formula; symmetry; theory; result
BaCrKS4; P21/m, monoclinic; r2SCAN+rVV10; site-resolved magnetic moment (Cr) 1.06 μB
low-temperature argyrodite AsILi6S5; -; HSE06; calculated band gap 2.5 eV
Ni2Si2Sm; I4/mmm, tetragonal; r2SCAN; "reflectance dip wavelength 530 nm; reflectivity at the dip 33 %"
La3NZn; R-3c, rhombohedral; r2SCAN+rVV10; "plasma frequency 1.37 eV; √⟨v_F²⟩ 2.81 ×10⁵ m/s; ρ·λ 85.4 ×10⁻¹⁶ Ω m²; minimum plasma frequency 1.29 eV; largest principal plasma frequency 1.52 eV; product of bulk resistivity and mean free path (ρ_0λ) along the optimal axis 83.6 ×10⁻¹⁶ Ω m²"